r2SCAN+rVV10 gives GeSeS (I2_12_12_1) a mass density of 4.03 g/cm³, an energy above the lowest-energy combination of other phases of 4 meV per atom and a cohesive energy (E_coh) of 3.63 eV per atom. Experimentally, GeSeS (β) has a density of 3.6 g/cm³ (after shock compression).

r2SCAN+U predicts that the (100) surface of SmVO3 (Pnma) (remark: with the H2O and NH3 split) has a cation-site adsorption energy of H2O relative to that of NH3 of -0.48 eV.

r2SCAN gives the (310) surface plane of Hf2InGa2 (P4/mbm) a surface energy γ of 1.3 J/m2.

r2SCAN predicts that LaNi (Cmcm) has an atomic volume of 23 Å³ per atom.

r2SCAN gives Mg3RuO6 (R3) a K0 of 157 GPa.

r2SCAN+U ΔSCF, scaled to measurement gives CaLu2O4 (Pnma) an estimated position of the lowest-energy 4f–5d absorption of trivalent cerium of 2.87 eV.

r2SCAN+rVV10 predicts that the (110) surface plane of Tl2Cu2SnTe4 (Fmm2) has an E_vac − E_VBM of 5.1 eV.

r2SCAN+rVV10 gives the (331) surface plane of TiNbRu2 (Fm-3m) a workfunction of 4.1 eV.

r2SCAN gives Ta3GaSi (Cmmm) a mass density of 13.30 g/cm³, an energy above the lowest-energy combination of other phases of 22 meV per atom, a cohesive energy (E_coh) of 6.80 eV per atom and a density of states at the Fermi energy of 0.29 per eV per atom.

a learned potential, on slabs that it relaxed and DFT didn't predicts that dysprosium aluminate perovskite has a ⟨γ⟩_Wulff (MLIP-relaxed slabs, not DFT-relaxed) of 1.76 J/m2, a surface area share of the dominant form in the equilibrium morphology (slabs relaxed by ML potential, not DFT) of 51 %, a Wulff shape flatness (MLIP-relaxed slabs, no DFT relaxation) of 1.02, an equilibrium crystal shape (ECS) elongation from MLFF-relaxed slabs without DFT relaxation of 1.05 and a sphericity of the equilibrium crystal shape from slabs relaxed with a machine-learning potential rather than DFT of 0.939.

r2SCAN gives Ca7Zr4TiO16 (Cm) an atomic volume of 13 Å³ per atom.

RPBE predicts that maslovite (BiPtTe) (remark: on (100)) has a double-layer capacitance (RPBE) of 16.6 μF/cm² and a DFT-RPBE potential of zero charge (pzc) of -0.49 V.

RPBE gives the (100) surface plane of TlSe-type In0.5Ga0.5Te a surface energy γ of 0.0 J/m2.

r2SCAN+rVV10 gives TaS3 (tantalum trisulfide) (C2/m) a mass density of 5.86 g/cm³, an energy above the lowest-energy combination of other phases of -56 meV per atom, a cohesive energy (E_coh) of 5.36 eV per atom and a density of states at the Fermi energy of 0.10 per eV per atom. In experiments on TaS3 (monoclinic, P21/m), the density is 6.2 g/cm³ (X-ray diffraction).

r2SCAN+rVV10 gives K2(SeH)Br (P21/m) a shear modulus μ of 8 GPa and a modulus of elasticity of 20 GPa.

r2SCAN+rVV10 predicts that the (11-20) surface plane of PdBi (P6_3/mmc) has a workfunction of 4.4 eV.

r2SCAN with the RPA's correction predicts that a neutral vacancy on the C sublattice in ordered W0.5Mo0.5C (Pmm2) has a C vacancy formation energy with RPA correction of 2.33 eV.

RPBE predicts that the (20-1) surface plane of Er2PdGa3 (Cm) (slab: large) has a RPBE-calculated nitrogen adsorption energy ΔE_N* of -1.04 eV, an energy of adsorption of NH2 (GGA-RPBE) of -0.93 eV and an E_ads(N) − E_ads(NH2) (RPBE) of -0.12 eV.

the study of adsorption in HSE06 (starting from r2SCAN's structures) gives the (201) surface plane of Hf4N5 (C2/m) an adsorption energy E_ads of H at the HSE06 level of -0.364 eV.

r2SCAN gives CaScBi (P4/nmm) a magnetic moment per atom of 0.0 Bohr magnetons per atom.

r2SCAN predicts that SrNi2Si2N (I4/mmm) has a magnetic moment per atom of 0.0 Bohr magnetons per atom.

r2SCAN+U gives orthorhombic perovskite CaVO3 an atomic volume of 11 Å³ per atom.

r2SCAN+U gives CrSnSbO6 (P42nm) a largest site-resolved magnetic moment of 2.45 μ_B, a magnetization of 0.00 T and a ferromagnetic stabilization energy relative to the lowest competing magnetic order of -1 meV per magnetic atom.

r2SCAN+rVV10 gives the (20-1) surface plane of Hf3ZrN (Cm) a surface energy γ of 2.4 J/m2.

r2SCAN+rVV10 predicts that YGe3 (Cmcm) has an atomic volume of 20 Å³ per atom.

r2SCAN gives InVO4 (indium vanadate) (Cmcm) an energy of the self-trapped electron level below the conduction band edge of 1.40 eV and an electron self-trapping energy of 0.49 eV.

r2SCAN predicts that PbAu2F8 (I-4) has a magnetic moment per atom of 0.0 Bohr magnetons per atom.

r2SCAN+rVV10 gives Ba2Ga3Ge (P-6m2) a mass density of 5.53 g/cm³, an energy above the lowest-energy combination of other phases of 32 meV per atom, a cohesive energy (E_coh) of 3.55 eV per atom and a density of states at the Fermi energy of 0.53 per eV per atom.

HSEsol gives AgMgGaTe3 (P-4) a formation enthalpy of -0.6 eV per atom.

r2SCAN predicts that rhombohedral boron carbide (R-3m) has a K0 of 234 GPa. Measurements on it find a bulk modulus of 254 GPa (rhombohedral, 298 K).

r2SCAN+rVV10 gives GaAlAsP (R3m) (anion: P) a reaction energy for hydrolysis to PH3 of -1.91 eV per H₂O.

PBEsol gives the (101) surface plane of ZrPdSi (Pnma) a surface energy γ of 2.3 J/m2.